monoclinic thallium nickel cobalt oxide TlNiCo$_{3}$O$_{8}$ (C2/m) by r²SCAN+U => average volume of thallium atoms by Bader partitioning 19.3 Å3, average volume of nickel atoms by Bader partitioning 7.7 Å3, average volume of cobalt atoms by Bader partitioning 6.9 Å3, average volume of oxygen atoms by Bader partitioning 12.7 Å3
monoclinic intermetallic La$_{2}$RhZn (P2/m) by r²SCAN => 400–700 nm absorption cross section per volume of a sphere in water in the small-particle limit 16 μm²/μm³, 700–1350 nm absorption cross section per volume of a sphere in water in the small-particle limit 5.2 μm²/μm³